{"formula": "La2O2Se", "sg": "P63/mmc", "xc": "r2SCAN meta-GGA", "mean on site force constant (La) [N/m]": 176, "mean on site force constant (O) [N/m]": 114, "mean on site force constant (Se) [N/m]": 87}
{"formula": "IrCuSr₃O₆", "sg": "C2/c, No. 15", "xc": "r2SCAN meta-GGA", "mean on site force constant (Sr) [N/m]": 121, "mean on site force constant (Cu) [N/m]": 191, "mean on site force constant (Ir) [N/m]": 612, "mean on site force constant (O) [N/m]": 162}